Computed values

[DD-PBE0 on HSE06 geometries] 4H-SiC (space group P63mc), interstitial C, 4H polytype, charge +1, spin 1/2, about C1 symmetry, nucleus: C with 4 Si at 1.84 to 1.89 Å, 2.79 Å from the atom with the most spin: ¹³C isotropic hyperfine parameter a_iso = 20.7 MHz, dipolar part of the ¹³C hyperfine interaction, (A∥ − A_iso)/2 = 3.76 MHz, Voronoi atomic spin population ρ = 0.036 electrons